Calculated properties

HSE06 predicts that the barium niobium oxide BaNb2O6 (Pbam) has a lattice thermal conductivity along a at 300 K by the Boltzmann equation in HSE06 of 6.31 W/(m K), a lattice thermal conductivity along b at 300 K by the Boltzmann equation in HSE06 of 1.71 W/(m K), a lattice thermal conductivity along c at 300 K by the Boltzmann equation in HSE06 of 1.55 W/(m K), a free path beyond which half of the heat is carried at 300 K by the Boltzmann equation in HSE06 of 3.6 nm, a mean lattice thermal conductivity with one isotope of each element at 300 K by the Boltzmann equation in HSE06 of 3.19 W/(m K) and a share of the heat-carrying phonons' scattering that is by four-phonon collisions at 300 K by the Boltzmann equation in HSE06 of 9.8 %.

HSE06 predicts that Li2Si2O5 (Ccc2) has a lattice thermal conductivity along a at 300 K by the Boltzmann equation in HSE06 of 8.00 W/(m K), a lattice thermal conductivity along b at 300 K by the Boltzmann equation in HSE06 of 6.44 W/(m K), a lattice thermal conductivity along c at 300 K by the Boltzmann equation in HSE06 of 10.24 W/(m K), a free path beyond which half of the heat is carried at 300 K by the Boltzmann equation in HSE06 of 59.0 nm, a mean lattice thermal conductivity with one isotope of each element at 300 K by the Boltzmann equation in HSE06 of 8.28 W/(m K) and a share of the heat-carrying phonons' scattering that is by four-phonon collisions at 300 K by the Boltzmann equation in HSE06 of 15.3 %.

HSE06 predicts that tetragonal CaWO4 has a lattice thermal conductivity along a at 300 K by the Boltzmann equation in HSE06 of 2.41 W/(m K), a lattice thermal conductivity along b at 300 K by the Boltzmann equation in HSE06 of 2.41 W/(m K), a lattice thermal conductivity along c at 300 K by the Boltzmann equation in HSE06 of 2.30 W/(m K), a free path beyond which half of the heat is carried at 300 K by the Boltzmann equation in HSE06 of 7.5 nm, a mean lattice thermal conductivity with one isotope of each element at 300 K by the Boltzmann equation in HSE06 of 2.38 W/(m K) and a share of the heat-carrying phonons' scattering that is by four-phonon collisions at 300 K by the Boltzmann equation in HSE06 of 5.9 %. Experiment gives it a thermal conductivity of 4.6 W/(m K) (single crystal).

HSE06 gives HgGa4As4S (R3m) a lattice thermal conductivity along a at 300 K by the Boltzmann equation in HSE06 of 9.13 W/(m K), a lattice thermal conductivity along b at 300 K by the Boltzmann equation in HSE06 of 9.13 W/(m K), a lattice thermal conductivity along c at 300 K by the Boltzmann equation in HSE06 of 2.18 W/(m K), a free path beyond which half of the heat is carried at 300 K by the Boltzmann equation in HSE06 of 30.8 nm, a mean lattice thermal conductivity with one isotope of each element at 300 K by the Boltzmann equation in HSE06 of 6.91 W/(m K) and a share of the heat-carrying phonons' scattering that is by four-phonon collisions at 300 K by the Boltzmann equation in HSE06 of 17.1 %.